Simulation summary

r²SCAN run on ordered InP0.375As0.625 (space group Pm), Pm site ordering, fraction of unlike pairs = 54% finished: energy per atom referenced to the Pm-ordered phase with 46% unlike pairs = -0.650 meV/atom
RPBE run on ordered Mg0.375Zn0.625O (space group Pm), Pm site ordering, fraction of unlike pairs = 42% (remark: doubtful: it includes the strain energy of another functional's geometry) finished: energy per atom referenced to the Pm-ordered phase with 46% unlike pairs = 0.807 meV/atom